[PET-OMAD-S (machine-learned potential)] CuInSTe [R3m], (11-20) face, 8.4 Å film: surface energy σ = 0.3 J/m²
[DFT-PBEsol] Pd₂Ni₃ [Immm], (001) face, 6.8 Å film (remark: doubtful: it includes the strain energy of another functional's geometry): surface energy σ = 2.1 J/m²